OH-terminated α-Al2O3(1-102) with terminal and bridging OH densities of 4.1 and 4.1 nm⁻², respectively, surface Al atom (bonded to 5 O, and to S of the adsorbate; 1.6 Å below the adsorbate-free surface's top heavy atom) beside reacted H2S (split into SH (on Al) and H (on O)), areal coverage of 0.82 per square nanometer | HSE06 ΔSCF on r2SCAN+rVV10 geometries (remark: its lab check passed, but had no case like this; other products may be lower) | core-level Al 2p3/2 binding-energy shift (relative to the substrate's own line) 0.23 eV